orthorhombic AlIrLa (Pnma, no. 62), neutral Ir vacancy defect, 24-atom cell by vdW-DF-cx → density of states within about 0.4 eV of the Fermi level 0.626 states/eV per atom
Ag4Zn4InGa3 (P3m1) by DFT-PBEsol → density of states within about 0.4 eV of the Fermi level 0.333 states/eV per atom, highest zone-centre vibration of the computed cell 189.2 cm⁻¹
tetragonal Mg2Sn2Sr (P4/nmm, no. 129), neutral interstitial Sr, 30-atom cell by SCAN → density of states within about 0.4 eV of the Fermi level 0.182 states/eV per atom
trigonal Fe2O9PbSr3 (P-3m1, no. 164) by DFT-PBEsol → density of states within about 0.4 eV of the Fermi level 0.318 states/eV per atom, spin polarisation near the Fermi level -38.83 %, largest spin moment on one atom 2.625 μB
tetragonal AlPt3 (I4/mcm, no. 140), Sb substituting for Al, 1 in 8 by OFR2 → density of states within about 0.4 eV of the Fermi level 0.486 states/eV per atom
cubic MgPt3 (Pm-3m, no. 221) by DFT-HSE06 → density of states within about 0.4 eV of the Fermi level 0.642 states/eV per atom, shear modulus (Hill average) 92.02 GPa, Young's modulus (Hill average) 240.0 GPa, elastic constant C11 291.3 GPa, elastic constant C12 160.7 GPa, elastic constant C44 115.8 GPa
W2B (I4/mcm), Ge substituting for W, 1 in 16 by r²SCAN+SOC → density of states within about 0.4 eV of the Fermi level 0.453 states/eV per atom
rhombohedral Hf3N7Ti4 (R3m, no. 160), O substituting for N (site 1 of 7), 4.76% O by DFT-HSE06 → density of states within about 0.4 eV of the Fermi level 0.300 states/eV per atom